Calculations on substitutional aluminum adjacent to substitutional aluminum in cubic diamond (C) (charge +1, spin 1/2, about Cs symmetry, nucleus: C with 3 C at 1.50 to 1.51 Å and 1 Al at 1.94 Å, with the most spin) with r²SCAN on HSE06 geometries (remark: in a test radical the isotropic part was over 25% off the all-electron value) yield an isotropic ¹³C hyperfine coupling a of 68.2 MHz and an axial ¹³C hyperfine coupling b (A∥ = a + 2b) of 34.9 MHz.

With r2SCAN, we obtain for substitutional tantalum on the gallium site in zincblende GaAs (F-43m) (energetically preferred configuration in each charge state) a relaxation volume (charge 0) of 7.9 Å³, a slope of the formation energy with tensile biaxial strain in the (001) plane (charge 0) of -41 meV/% and a slope of the formation energy with tensile strain under uniaxial stress along [110] (charge 0) of -20 meV/%.

Calculations on Li on Zn's site next to a vacancy of Zn in wurtzite ZnO (P63mc) (charge -1, spin 1, about C1 symmetry, nucleus: O with 2 Zn at 1.97 Å and 1 Li at 1.99 Å, with the most spin) with PBEsol on HSE06 geometries yield an isotropic ¹⁷O hyperfine coupling a of -11.0 MHz, an axial ¹⁷O hyperfine coupling b (A∥ = a + 2b) of -40.5 MHz, a quadrupole coupling eQVzz/h of ¹⁷O of -6.93 MHz and a net spin on the atom (in its Voronoi cell) of 0.592 electrons.

Calculations on substitutional calcium on the gallium site adjacent to substitutional scandium on the gallium site in alpha-GaN (charge -1, atom: Ca with 4 N at 2.22 to 2.24 Å, part of the defect) with r²SCAN ΔSCF (remark: such values missed their lab check, which had only other elements) yield a core-level Ca 2p binding-energy shift (relative to Ca on Ga's site at charge -1) of 0.04 eV, an initial-state part of the Ca 2p shift (relative to Ca on Ga's site at charge -1) of 0.06 eV and a final-state (screening) part of the Ca 2p shift (relative to Ca on Ga's site at charge -1) of -0.02 eV.